Within r2SCAN, Cr2Fe5 in I4/mmm is found to have a magnetic moment of 0.00 Bohr magnetons per atom. Within r2SCAN, Co2Ni3Pt4 in C2/m is found to have a magnetic moment of 0.89 Bohr magnetons per atom.